First-principles data

| Formula | Symmetry | System | Functional | Remark | Magnetic moment per atom [Bohr magnetons per atom] |
|---|---|---|---|---|---|
| Y6IrO12 | R-3 | uniaxially strained by +1.5% along [0001] | r²SCAN | - | 0.2 |
| CrFePt6 | P4/mmm | +0.8% biaxial strain in the (110) plane | v2-sregTM | - | 0.9 |
| BaAg2MnSe4 | I222 | - | MS1 | - | 0.4 |
| RuCo6Ag3 | P3m1 | +2.4% uniaxial strain along [1-100] | GGA-PBEsol | - | 0.9 |
| GdAgO2 | P63/mmc | - | r2SCAN+SOC | - | 1.7 |
| CuNiO2 | C2/m | 120° spiral magnetic order | LDA+U | - | 0.0 |
| PtV2Ge4 | R-3m | - | HSE06 | - | 0.7 |
| CoPd4Ni2Au | P4mm | - | GGA-PBEsol | - | 0.6 |
| TaCo2Ni | I-4m2 | +1.5% shear strain between [100] and [001] | SOGGA | - | 0.4 |
| Cr4NiGaS8 | F-43m | - | TM | doubtful | 0.8 |
| LiLu2RuO6 | C2/m | - | GGA-PBEsol | - | 0.3 |
| antifluorite dipotassium hexabromoosmate | - | uniaxially strained by -1% along [111] | GGA-PBEsol | - | 0.2 |
| Mn4CoCu7Al4 | P-43m | - | TM | - | 0.9 |
| Mn2FeIr2CoAl2 | P-4m2 | - | TM | - | 0.9 |
| MoRhNi2 | P4/mmm | - | GGA-PBEsol | - | 0.1 |
| VFeRhPt | Pmmm | P = 12 GPa | LDA | - | 0.0 |
| MnPtPdNi5 | P4/mmm | - | LDA | - | 0.6 |
| UCo2Ge2 | I4/mmm | (001)-plane biaxial strain: +0.8% | HSE06 | - | 1.1 |
| VSn2PtTe8 | P-3m1 | - | HSE06 | - | 0.2 |
| Fe3Ir2PdNi6 | Pmm2 | - | HSE12s | doubtful: the cell isn't fully relaxed | 1.5 |
| TiMnO3-II | - | P = 10 GPa | LDA+U | - | 0.0 |
| SnV2S5Te | P3m1 | - | HSE06+D3(BJ) | - | 0.2 |
| CaCoF5 | C2/m | - | HSE06 | - | 0.0 |
| RuIr3Co4 | C2/m | 120° spiral magnetic order | LDA | - | 0.0 |